First-principles data

Q: What does r²SCAN+rVV10 give for the reaction Ge-Ge + H2O → Ge-OH + H-Ge of one molecule with one Ge-Ge bond in GeSe in the amorphous state (at one 2.56 Å bond picked as typical, with the attacked Ge bonded to 1 Se and 2 Ge, and the leaving Ge to 1 Se and 3 Ge at angles of 98°, 128° and 132° to the bond, in the product) (remark: a learned potential made the glass; the attacked bond doesn't fully break)?
A: The distance between the attacked and leaving Ge atoms is 2.42 Å, the distance of the molecule's oxygen atom from the attacked germanium atom is 1.80 Å, the O(molecule)–H(transferred) distance is 3.16 Å and the distance between the leaving Ge and the transferred H is 1.58 Å.